DFT results

When NaLi₂Y₃S₆ in C2/m is calculated with HSE06, the elastic Debye temperature is 365.6 K.